DFT results

Ir3ZnGa2 (P4/mmm) by BEEF-vdW → electronic density of states near the Fermi level (within about 0.4 eV) 0.208 states/eV per atom
MgHf2Ni9 (P4/mmm) by PBEsol → electronic density of states near the Fermi level (within about 0.4 eV) 0.873 states/eV per atom, spin polarization ratio near the Fermi energy -20.08 %, largest on-site spin moment 0.356 μ_B
AuInSn (Cm), neutral interstitial Sn (Sn_i), 36-site supercell by HSE06 → electronic density of states near the Fermi level (within about 0.4 eV) 0.303 states/eV per atom
Be6NiZn (R-3m), Al replacing Be (Al_Be) (next to 10 Be, 1 Ni and 3 Zn), substitution level 1/24 by HSE06 → electronic density of states near the Fermi level (within about 0.4 eV) 0.151 states/eV per atom
NbMo2CrC2 (P3m1), Ti replacing Nb (Ti_Nb), substitution level 1/4 by r2SCAN+SOC (remark: doubtful: the average over energy may be far from the value at the Fermi level itself, and can even change the other way) → electronic density of states near the Fermi level (within about 0.4 eV) 0.545 states/eV per atom
Si6CSn3Ge2 (C2) by PBEsol → electronic density of states near the Fermi level (within about 0.4 eV) 0.117 states/eV per atom, ΔE_mix vs. C2 Si6CGe5 and C2 Si6CSn5 50.48 meV/atom
TaWS2Se2 (Pm), Br replacing Se (Br_Se) (site 1 of 4), substitution level 1/8 by LDA → electronic density of states near the Fermi level (within about 0.4 eV) 0.365 states/eV per atom
Sc2CoAl3 (P6_3/mmc) by PBEsol → electronic density of states near the Fermi level (within about 0.4 eV) 0.753 states/eV per atom